1. xenon dibromide (XeBr2) [I4/mmm]: r2SCAN+D4 (remark: doubtful) m_e* 0.71 m0
2. ZnBi2S4 [P-3m1]: vdW-DF m_e* 0.79 m0
3. niobium(V) oxide (Nb2O5) [C2/m], shear strain of +2.25% between the [100] and [010] directions: LMBJ m_e* 0.89 m0 [experiment: Nb2O5 (α): electron mass 4 m_e (oxygen-deficient, n-type, Seebeck effect)]
4. Hf4O4TeS3 [I4mm]: r2SCAN+D3(BJ) (remark: doubtful) m_e* 0.40 m0